DFT results

crystal & system & theory & remark & result \\
\hline
the aqueous cleavage of the Si-O bond of SiF-O at a corner of the prism Si6O9, on the edge between its two triangles, whose other corners bear H (a cluster model of SiO2) by H3PO4 & 3 further explicit waters, etchant at 1 mol/L, associative path & ωB97M-V/SMD//B3LYP-D4 & this method missed its lab check; the vibrations don't confirm a saddle & gas-phase electronic part of the Gibbs energy barrier at 25 °C -87.0 kJ/mol; continuum solvation part of the Gibbs energy barrier at 25 °C 84.1 kJ/mol; zero-point part of the Gibbs energy barrier at 25 °C 7.0 kJ/mol; thermal enthalpy part of the Gibbs energy barrier at 25 °C -2.6 kJ/mol; entropic (-TΔS) part of the Gibbs energy barrier at 25 °C 65.4 kJ/mol \\
oxidation of the Si–Sn bond in the SiGeSn cluster model SiH$_3$-SnH$_3$ by HO$_2$⁻ in water & 3 further explicit waters, etchant at 1 mol/L, multistep oxidation & ωB97M-V/SMD//B3LYP-D4 & this method missed its lab check & gas-phase electronic part of the Gibbs energy barrier at 25 °C 88.0 kJ/mol; continuum solvation part of the Gibbs energy barrier at 25 °C -40.4 kJ/mol; zero-point part of the Gibbs energy barrier at 25 °C -8.6 kJ/mol; thermal enthalpy part of the Gibbs energy barrier at 25 °C 2.6 kJ/mol; entropic (-TΔS) part of the Gibbs energy barrier at 25 °C -5.9 kJ/mol \\
the aqueous cleavage of the Ge-O bond of GeCl(OH)2-OGeH3 (a cluster model of GeO2) by H3PO4 & 3 further explicit waters, etchant at 1 mol/L, associative path & ωB97M-V/SMD//B3LYP-D4 & this method missed its lab check & gas-phase electronic part of the Gibbs energy barrier at 25 °C -135.6 kJ/mol; continuum solvation part of the Gibbs energy barrier at 25 °C 97.3 kJ/mol; zero-point part of the Gibbs energy barrier at 25 °C 7.2 kJ/mol; thermal enthalpy part of the Gibbs energy barrier at 25 °C -3.1 kJ/mol \\
the aqueous cleavage of the Si-N bond of Si(NH2)(OH)2-N(SiH3)2 (a cluster model of silicon nitride) by HO2⁻ (keeping its O-O bond) & 3 further explicit waters, etchant at 1 mol/L, associative path & ωB97M-V/SMD//B3LYP-D4 & this method missed its lab check; ωB97M-V's Si-N barriers are far below those from measured etch rates & gas-phase electronic part of the Gibbs energy barrier at 25 °C 34.6 kJ/mol; continuum solvation part of the Gibbs energy barrier at 25 °C 16.8 kJ/mol; zero-point part of the Gibbs energy barrier at 25 °C -1.0 kJ/mol; thermal enthalpy part of the Gibbs energy barrier at 25 °C -3.5 kJ/mol; entropic (-TΔS) part of the Gibbs energy barrier at 25 °C 7.0 kJ/mol \\
the aqueous cleavage of the Si-O bond of Si(OH)3-OGe(OH)3 (a cluster model of SiGe's oxide) by F⁻ with NH4⁺ & 3 further explicit waters, etchant at 1 mol/L, its parts already together, associative path & ωB97M-V/SMD//B3LYP-D4 & this method missed its lab check & gas-phase electronic part of the Gibbs energy barrier at 25 °C -34.5 kJ/mol; continuum solvation part of the Gibbs energy barrier at 25 °C 4.4 kJ/mol; zero-point part of the Gibbs energy barrier at 25 °C 12.5 kJ/mol; thermal enthalpy part of the Gibbs energy barrier at 25 °C -3.0 kJ/mol; entropic (-TΔS) part of the Gibbs energy barrier at 25 °C 62.2 kJ/mol \\
breaking of the Ti-O bond by H$_3$PO$_4$(aq) in titanium silicate modeled as the cluster Ti(OH)$_3$-OSi(OH)$_3$ & 3 further explicit waters, etchant at 1 mol/L, a path on which the metal first binds the new group & ωB97M-V/SMD//B3LYP-D4 & this method missed its lab check; the metal has fewer neighbors than in many solids, so may react far more easily than its film; the metal may hold too few waters; ωB97M-V's barriers on metals are below measured ones; forms with a further bridge, which can be much lower, were left out & gas-phase electronic part of the Gibbs energy barrier at 25 °C -38.2 kJ/mol; continuum solvation part of the Gibbs energy barrier at 25 °C 83.7 kJ/mol; zero-point part of the Gibbs energy barrier at 25 °C -1.0 kJ/mol; thermal enthalpy part of the Gibbs energy barrier at 25 °C -1.5 kJ/mol; entropic (-TΔS) part of the Gibbs energy barrier at 25 °C 2.0 kJ/mol \\
the aqueous cleavage of the Si-O bond of Si(OH)2F-OSi(OH)3 (a cluster model of SiO2) by HF & 2 further explicit waters, etchant at 1 mol/L, associative path & ωB97M-V/SMD//B3LYP-D4 & this method missed its lab check & gas-phase electronic part of the Gibbs energy barrier at 25 °C -48.4 kJ/mol; continuum solvation part of the Gibbs energy barrier at 25 °C 21.6 kJ/mol; zero-point part of the Gibbs energy barrier at 25 °C 12.2 kJ/mol; thermal enthalpy part of the Gibbs energy barrier at 25 °C -5.7 kJ/mol; entropic (-TΔS) part of the Gibbs energy barrier at 25 °C 62.4 kJ/mol \\
the aqueous cleavage of the Si-O bond of Si-OH at a corner of the cage Si4O6, whose other corners bear H (a cluster model of SiO2) by water & 3 further explicit waters, in pure water, associative path & ωB97M-V/SMD//B3LYP-D4 & this method missed its lab check & gas-phase electronic part of the Gibbs energy barrier at 25 °C -3.3 kJ/mol; continuum solvation part of the Gibbs energy barrier at 25 °C -7.4 kJ/mol; zero-point part of the Gibbs energy barrier at 25 °C 11.2 kJ/mol; thermal enthalpy part of the Gibbs energy barrier at 25 °C -3.1 kJ/mol; entropic (-TΔS) part of the Gibbs energy barrier at 25 °C 51.9 kJ/mol \\
Al(OH)$_2$(H$_2$O)-PH$_2$ + H$_2$O$_2$ reaction in water (Al–P bond oxidation, cluster model of AlP) & 3 further explicit waters, etchant at 1 mol/L, multistep oxidation & ωB97M-V/SMD//B3LYP-D4 & this method missed its lab check; B3LYP-D4 and ωB97M-V disagree, so the saddle may be misplaced; probably too high, as this functional overestimates saddles with a long O-O bond; the metal has fewer neighbors than in many solids, so may react far more easily than its film; the metal may hold too few waters; ωB97M-V's barriers on metals are below measured ones & gas-phase electronic part of the Gibbs energy barrier at 25 °C 36.4 kJ/mol; continuum solvation part of the Gibbs energy barrier at 25 °C 41.0 kJ/mol; zero-point part of the Gibbs energy barrier at 25 °C -3.2 kJ/mol; thermal enthalpy part of the Gibbs energy barrier at 25 °C -3.3 kJ/mol; entropic (-TΔS) part of the Gibbs energy barrier at 25 °C 6.5 kJ/mol \\
Ge–Si bond oxidation reaction between GeH(SiH$_3$)$_2$-SiH$_3$ (cluster representation of SiGe) and the aqueous H$_2$O$_2$/NH$_3$ system & 3 further explicit waters, etchant at 1 mol/L, its parts already together, multistep oxidation & ωB97M-V/SMD//B3LYP-D4 & this method missed its lab check; ωB97M-V's barriers for Ge and SiGe are far above those from measured etch rates & gas-phase electronic part of the Gibbs energy barrier at 25 °C 71.6 kJ/mol; continuum solvation part of the Gibbs energy barrier at 25 °C -57.0 kJ/mol; zero-point part of the Gibbs energy barrier at 25 °C 7.4 kJ/mol; thermal enthalpy part of the Gibbs energy barrier at 25 °C -0.2 kJ/mol; entropic (-TΔS) part of the Gibbs energy barrier at 25 °C 55.9 kJ/mol \\
wet-chemical oxidation of silicon by an aqueous HF/H$_2$O$_2$ mixture as modeled at the Si-Si bond of the SiHF$_2$-SiH$_3$ cluster & 3 further explicit waters, etchant at 1 mol/L, its parts already together, multistep oxidation & ωB97M-V/SMD//B3LYP-D4 & this method missed its lab check & gas-phase electronic part of the Gibbs energy barrier at 25 °C 23.9 kJ/mol; continuum solvation part of the Gibbs energy barrier at 25 °C -12.4 kJ/mol; zero-point part of the Gibbs energy barrier at 25 °C -1.6 kJ/mol; thermal enthalpy part of the Gibbs energy barrier at 25 °C 1.1 kJ/mol; entropic (-TΔS) part of the Gibbs energy barrier at 25 °C 47.2 kJ/mol \\
Ta-N scission by HF$_2$⁻ at an oxidized Ta nitride surface (aqueous, cluster model TaO(OH)$_2$-NHTaO(OH)$_2$) & 3 further explicit waters, etchant at 1 mol/L, a path on which the metal first binds the new group & ωB97M-V/SMD//B3LYP-D4 & this method missed its lab check; the metal has fewer neighbors than in many solids, so may react far more easily than its film; the metal may hold too few waters; ωB97M-V's barriers on metals are below measured ones; forms with a further bridge, which can be much lower, were left out & gas-phase electronic part of the Gibbs energy barrier at 25 °C 60.0 kJ/mol; continuum solvation part of the Gibbs energy barrier at 25 °C -9.6 kJ/mol; zero-point part of the Gibbs energy barrier at 25 °C -3.8 kJ/mol; thermal enthalpy part of the Gibbs energy barrier at 25 °C 0.3 kJ/mol; entropic (-TΔS) part of the Gibbs energy barrier at 25 °C -1.0 kJ/mol \\